Calculations on interstitial H near the interface of SiO2 on Si(001) (2.7 Å into the amorphous SiO2 from interface 1, bonded to 1 O at charge +1, bonded to 1 Si at charge -1) with TASK (remark: one site in one model; its depth differs with its charge; the same calculation in HSE06 missed its lab check) yield a transition level above valence band of Si (+1/-1) of 0.61 eV.